First-principles data

reaction of In(CH₃)(OH)₂ with H₂O to form In(OH)₃ and CH₄ in the gas phase | ωB97M-V//ωB97X-D3(BJ) | Eckart tunnelling correction κ for the highest-energy TS at 100 °C 5.5 | Eckart tunnelling correction κ for the highest-energy TS at 200 °C 2.6 | Eckart tunnelling correction κ for the highest-energy TS at 300 °C 1.9 | Eckart tunnelling correction κ for the highest-energy TS at 400 °C 1.6
AlN(10-10) with every surface Al capped by one OH and every surface N by one H, reaction O-H* + AlMe3 → O-AlMe2* + CH4 (first ligand exchange), cell area 0.93 nm² | HSE06-D3(BJ)//r²SCAN+rVV10 | calculated E_LUMO − E_HOMO of the thin slab before the step (surface states counted) 5.85 eV | pre-reaction HOMO level of the slab relative to E_vac -7.55 eV | energy of the slab's lowest unoccupied state relative to the vacuum level before reaction -1.69 eV | calculated electronic gap of the thin slab model with its surface states in the TS structure 4.22 eV | calculated band gap of the thin slab after the reaction step (surface states included, any gas-phase product removed) 4.51 eV | ε_HOMO of the product slab relative to the vacuum level after removal of any volatile product -6.68 eV
Si-I, C–B defect pair (Cᵢ–B_Si), spin magnetic moments of 0 and 1 μB in charge states +1 and 0, respectively | HISS (remark: this method missed its lab check) | donor level (0/+) above Ev 0.26 eV | donor level (0/+) below Ec 1.16 eV
α-cristobalite SiO₂(101) surface with 4.9 single silanol groups per nm², band of the bend of OH bonded to Si (the lower in wavenumber of 2 such; one mode per cell) at the reacting site after the step O-Ru(EtCp)* + N2H4 → O-Ru(NHNH2)* + EtCpH (earlier: Ru(EtCp)(dmpd) binds at O-H and loses dmpd as Hdmpd; dmpd = 2,4-dimethylpentadienyl), 1.6 nm² surface cell | GGA-PBEsol (remark: not checked against measurements; the product may have lower forms) | integrated IR absorption intensity per cell, polarised along the surface normal 8.4 km/mol
SiHCl3 adsorbed on Ni/Si-terminated NiSi(111) precovered with 0.6 iPr-dad per nm², 1.54 nm² cell, iPr-dad: 1,4-diisopropyl-1,4-diazabutadiene | r²SCAN+rVV10//rev-vdW-DF2 (remark: the same calculation in rev-vdW-DF2 missed its lab check on clean surfaces) | adsorption energy ΔE_ads (exothermic negative) -0.51 eV
amorphous In-Ga-Zn-O (In:Ga:Zn = 10:1:1), O atom (bonded to 2 In, 1 Ga and 1 Zn; 3.93 Å from the defect) at interstitial H (charge +1; as a hydroxyl; nearest metals In at 2.6 Å, In at 2.6 Å, Zn at 2.7 Å, In at 2.8 Å and In at 3.3 Å) | HSE06 on r²SCAN geometries (remark: such values missed their lab check; a learned potential made the glass) | ¹⁷O quadrupole coupling constant (C_Q) -3.56 MHz
Ni₃Al [No. 221], L1_2 structure, uniaxial tension along [111], all other stress components relaxed | GGA-PBEsol | transverse strain along [1-10] at 1% tensile strain -0.2 % | transverse strain along [1-10] at 2.5% tensile strain -0.5 % | transverse strain along [1-10] at 5% tensile strain -0.9 % | transverse strain along [1-10] at 7.5% tensile strain -1.2 % | transverse strain along [1-10] at 10% tensile strain -1.6 %
amorphous Ga2O3, O atom (bonded to 4 Ga; to 3 Ga without the defect; 2.85 Å from the defect) at interstitial H (charge -1; as a hydroxyl; nearest metals Ga at 2.4 Å, Ga at 2.5 Å, Ga at 2.7 Å, Ga at 2.7 Å and Ga at 2.8 Å) | LAK on r²SCAN geometries (remark: such values missed their lab check; a learned potential made the glass; metals trap two of the electrons) | ¹⁷O quadrupole coupling constant (C_Q) 3.70 MHz